First-principles data

crystal	symmetry	functional	result
TiNbSi2	Pmc21	PET-OMat-S (machine-learned potential)	Hill shear modulus 104.0 GPa; Hill Young's modulus EH 258.1 GPa; VRH Poisson's ratio 0.241; longitudinal sound speed in the polycrystalline material 7.531 km s⁻¹; aggregate shear-wave velocity VS 4.401 km s⁻¹; Debye temperature from elastic constants 586.3 K
NaZnTeH	R-3m	DFT-PBEsol	Hill shear modulus 16.58 GPa; Hill Young's modulus EH 41.55 GPa; elastic stiffness c11 64.62 GPa; elastic stiffness c12 21.17 GPa; elastic stiffness c13 15.50 GPa
PbCd4TeSe4	Cm	PET-MAD-S 1.6+D3(BJ) (machine-learned potential)	Hill shear modulus 7.65 GPa; Hill Young's modulus EH 20.98 GPa; highest zone-center phonon frequency of the computed cell 199.9 cm^-1; mixing enthalpy with respect to Imm2 PbCd4Te5 and Imm2 PbCd4Se5 -1.385 meV/atom; VRH Poisson's ratio 0.371; longitudinal sound speed in the polycrystalline material 2.506 km s⁻¹
ReNi2	Cmcm	SevenNet-0 (machine-learned potential)	Hill shear modulus 52.09 GPa; Hill Young's modulus EH 146.7 GPa; VRH Poisson's ratio 0.408; longitudinal sound speed in the polycrystalline material 4.929 km s⁻¹; aggregate shear-wave velocity VS 1.941 km s⁻¹; Debye temperature from elastic constants 284.8 K
In5P4As	Imm2	PET-OMat-S+D3(BJ) (machine-learned potential)	Hill shear modulus 29.48 GPa; Hill Young's modulus EH 76.30 GPa; VRH Poisson's ratio 0.294; Vickers hardness predicted by an empirical model 4.451 GPa; longitudinal sound speed in the polycrystalline material 4.537 km s⁻¹; aggregate shear-wave velocity VS 2.450 km s⁻¹
NiAuBi3	P2_1/m	MACE-MPA-0 (machine-learned potential)	Hill shear modulus 14.58 GPa; Hill Young's modulus EH 39.62 GPa; VRH Poisson's ratio 0.359; longitudinal sound speed in the polycrystalline material 2.408 km s⁻¹; aggregate shear-wave velocity VS 1.129 km s⁻¹; Debye temperature from elastic constants 128.3 K
PtSnS	Pca2_1	DFT-PBEsol	Hill shear modulus 66.92 GPa; Hill Young's modulus EH 172.0 GPa; highest zone-center phonon frequency of the computed cell 328.7 cm^-1; VRH Poisson's ratio 0.285; longitudinal sound speed in the polycrystalline material 4.704 km s⁻¹; aggregate shear-wave velocity VS 2.579 km s⁻¹
SrCaAuP	F-43m	PET-OMAD-S (machine-learned potential)	Hill shear modulus 27.31 GPa; Hill Young's modulus EH 70.03 GPa; elastic stiffness c11 115.1 GPa; elastic stiffness c12 22.74 GPa; elastic stiffness c44 18.94 GPa; VRH Poisson's ratio 0.282